At the r2SCAN level, C on La's site in hexagonal La2O3 (P-3m1) (charge +1, on the O site with 4 La at 2.37 to 2.45 Å) (remark: such values missed their lab check, which had only other elements) shows a La 3d binding-energy shift from the defect-free crystal in the initial-state approximation (average of 3 atoms 2.5 Å from the defect center) of 0.18 eV, an initial-state ΔBE(La 3d) vs. defect-free crystal (single atom at r = 3.9 Å from defect center) of 0.04 eV and a La 3d binding-energy shift from the defect-free crystal in the initial-state approximation (average of 3 atoms 4.5 Å from the defect center) of 0.25 eV.

According to r2SCAN, Mg on Al's site in rhombohedral LaAlO3 (R-3c) (charge -1) (remark: such values missed their lab check, which had only other elements) has a La 3d binding-energy shift from the defect-free crystal in the initial-state approximation (average of 2 atoms 3.2 Å from the defect center) of -0.11 eV, a La 3d binding-energy shift from the defect-free crystal in the initial-state approximation (average of 6 atoms 3.3 Å from the defect center) of -0.16 eV and an Al 2p binding-energy shift from the defect-free crystal in the initial-state approximation (average of 2 atoms 3.8 Å from the defect center) of -0.25 eV.